Calculated properties

We ran GW (G0W0 from r2SCAN) on bismuthinite (bismuth sulphide) (Pnma) (+1.5% (100) biaxial strain) and found that its calculated minimum direct band gap is 1.934 eV. Experiment gives Bi2S3 (Pnma) a smallest direct gap of 1.7 eV (electrodeposited film).
We ran PBEsol on CaMgSe2 (Cmcm) and found that its calculated minimum direct band gap is 2.188 eV.
We ran r2SCAN on WLi3O3F3 (R3) and found that its calculated minimum direct band gap is 5.231 eV.
We ran HSE06 on KSr2Nb3O10 (P4/mmm) and found that its calculated minimum direct band gap is 3.354 eV.